First-principles data

r²SCAN, with HSE06's ε∞ run on LiRuO3 (R3c) finished: ω_max(Γ) with LO–TO splitting = 806 cm-1, greatest of the three principal refractive indices = 3.60
r2SCAN meta-GGA run on rhombohedral NaMo3Tc3Te6Se2 (#146), carriers: holes, per-atom: 0.1 finished: superconducting critical temperature T_c at a hole concentration of 0.1 per atom in r2SCAN = 24.1 K, superconducting critical temperature T_c at a hole doping of 0.1 per atom (anisotropic theory, r2SCAN) = 23.5 K, λ (r2SCAN, 0.1 holes/atom) = 2.09, r2SCAN ω_ln for hole doping of 0.1 per atom = 11.2 meV
an independent-particle absorption spectrum (r²SCAN, shifted to HSE06's gap) run on orthorhombic LaBiO4 (#36) finished: calculated absorption onset relative to the band gap = 0.10 eV
r²SCAN+U, with HSE06's ε∞ run on ThVO3 (Pnma) finished: ω_max(Γ) with LO–TO splitting = 629 cm-1, greatest of the three principal refractive indices = 2.27
r2SCAN meta-GGA run on LaRuB4 (Pbam), (041) surface finished: γ_surf = 1.99 J/m2
r2SCAN meta-GGA run on trigonal CaZr2N3 (#164) finished: calculated E_gap = 0.00 eV
r²SCAN+U run on Nd2Mn2O7 (Fd-3m) (remark: 4f moments left out) finished: total magnetic moment per atom = 0.55 μB per atom
r2SCAN meta-GGA run on tetragonal zinc diarsenide (ZnAs2) (#92) finished: total magnetic moment per atom = 0.00 μB per atom
r²SCAN+rVV10 run on hexagonal ordered MgTe0.5S0.5 (#194) finished: ρ_calc = 4.00 g/cm³, decomposition energy ΔE_d (compound minus competing phases) = 103 meV atom⁻¹, atomisation energy per atom = 3.56 eV per atom
r²SCAN+U run on monoclinic calcium metavanadate (CaV2O6) (#12) finished: ε_inf = 3.73, frequency of the softest optical mode at the Brillouin-zone center = 114 cm-1, ω_max(Γ) with LO–TO splitting = 1052 cm-1, ω_min of the polar optical modes = 125 cm-1, static birefringence = 1.40
HSEsol, of the electrons alone, at long wavelengths run on rhombohedral LuMgAuS3 (#160) finished: birefringence = 0.172, index of refraction (n) = 2.200
r²SCAN+rVV10 with the gap of HSE06, with independent particles run on orthorhombic Zn4Sb2Te3 (#17) finished: highest principal refractive index n_max (1550 nm) = 3.16
r2SCAN meta-GGA run on rhombohedral Y2NS (#166) finished: total magnetic moment per atom = 0.00 μB per atom
r²SCAN+U run on tetragonal copper(II) gallate (CuGa2O4) (#141) finished: highest magnetic moment on any atom = 0.74 μ_B, magnetization = 0.00 T, energy by which FM order is favored over the best competing order = -4 meV per magnetic atom
r2SCAN meta-GGA run on trigonal Te9S (#152) finished: total magnetic moment per atom = 0.00 μB per atom
r2SCAN meta-GGA run on monoclinic ordered Cd0.5Zn0.5P2 (1 0 2) (#7) finished: γ_surf = 0.68 J/m2